Task: estimate the B3LYP-D4/C-PCM with no outer waters result for the dication [Mn(H2O)6]²⁺ in water (octahedrally coordinated, sextet spin state).
Answer: O-H bond distance (most positive H) 0.971 Å, vibrational zero-point energy 376.2 kJ mol⁻¹ and co-ordination number of the manganese centre 6

Task: estimate the B3LYP-D4/C-PCM with no outer waters result for the neutral complex [Hf(C2H4NO2)2(OH)2(H2O)] in water (pentagonal bipyramidal, singlet, ligand bound by 2 amine N and 2 carboxyl O; ligand, in any protonation state: glycinate).
Answer: O-H bond distance (most positive H) 0.971 Å, vibrational zero-point energy 495.4 kJ mol⁻¹ and co-ordination number of the hafnium centre 7

Q: What does B3LYP-D4/C-PCM with no outer waters give for aqueous [Hg(OH)(H2O)2]⁺ (distorted T-shaped, singlet)?
A: The O-H bond distance (most positive H) is 0.976 Å, the vibrational zero-point energy is 159.4 kJ mol⁻¹ and the co-ordination number of the mercury centre is 3.

Task: estimate the B3LYP-D4/C-PCM with no outer waters result for [Co(C4H5O6)(H2O)4]⁺ in aqueous solution (octahedral, quartet, ligand bound by 1 alcohol OH and 1 carboxyl O, protonated at alcohol O, carboxyl O and coordinated alcohol O; ligand, in any protonation state: L-tartrate).
Answer: O-H bond distance (most positive H) 0.971 Å, vibrational zero-point energy 534.8 kJ mol⁻¹ and co-ordination number of the cobalt centre 6

Task: estimate the B3LYP-D4/C-PCM with no outer waters result for the neutral complex [Ta(C7H5O2)(OH)4(H2O)] in water (distorted octahedral, singlet, ligand bound by 1 carboxyl O; ligand, in any protonation state: benzoate).
Answer: O-H bond distance (most positive H) 0.971 Å, vibrational zero-point energy 474.0 kJ mol⁻¹ and co-ordination number of the tantalum centre 6

Task: estimate the B3LYP-D4/C-PCM with no outer waters result for the aqueous species Pd(OH)4²⁻ (square-planar geometry, singlet state).
Answer: O-H bond distance (most positive H) 0.968 Å, vibrational zero-point energy 130.3 kJ mol⁻¹, harmonic vibrational frequency for symmetric stretching of the bonds to palladium 468 cm^-1 and co-ordination number of the palladium centre 4

Task: estimate the B3LYP-D4/C-PCM with no outer waters result for aqueous [CdCl2(H2O)4] (octahedral, singlet).
Answer: O-H bond distance (most positive H) 0.971 Å, vibrational zero-point energy 251.7 kJ mol⁻¹ and co-ordination number of the cadmium centre 6

Task: estimate the B3LYP-D4/C-PCM with no outer waters result for Cu(OH)4⁻ (aq) (square-planar geometry, singlet state).
Answer: O-H bond distance (most positive H) 0.970 Å, vibrational zero-point energy 139.3 kJ mol⁻¹, harmonic vibrational frequency for symmetric stretching of the bonds to copper 529 cm^-1 and co-ordination number of the copper centre 4

Task: estimate the B3LYP-D4/C-PCM with no outer waters result for Si(C2H3O2)(OH)4⁻ (aq) (trigonal bipyramidal, singlet, ligand bound by 1 carboxyl O; ligand, in any protonation state: acetate).
Answer: O-H bond distance (most positive H) 0.968 Å, vibrational zero-point energy 286.2 kJ mol⁻¹ and co-ordination number of the silicon centre 5

Task: estimate the B3LYP-D4/C-PCM with no outer waters result for aqueous [Zr(C2O4)(H2O)6]²⁺ (dodecahedral, singlet, ligand bound by 2 carboxyl O; ligand, in any protonation state: oxalate).
Answer: O-H bond distance (most positive H) 0.972 Å, vibrational zero-point energy 462.1 kJ mol⁻¹ and co-ordination number of the zirconium centre 8

Q: What does B3LYP-D4/C-PCM with no outer waters give for aqueous [Cu(C4H5NO4)(H2O)]⁻ (T-shaped, singlet, ligand bound by 1 amine N and 1 carboxyl O; ligand, in any protonation state: L-aspartate)?
A: The O-H bond distance (most positive H) is 0.971 Å, the vibrational zero-point energy is 327.2 kJ mol⁻¹ and the co-ordination number of the copper centre is 3.

Q: What does B3LYP-D4/C-PCM with no outer waters give for [Ni(HO2)(H2O)5]⁺ in aqueous solution (octahedral, triplet, ligand bound by 1 O, protonated at O; ligand, in any protonation state: peroxide)?
A: The O-H bond distance (most positive H) is 0.971 Å, the vibrational zero-point energy is 368.1 kJ mol⁻¹ and the co-ordination number of the nickel centre is 6.